Simulation summary

Crystal; Space group; Method; Volume [Å³ per atom]
CuAu4Ga2; R-3m; DFT-r2SCAN; 16.8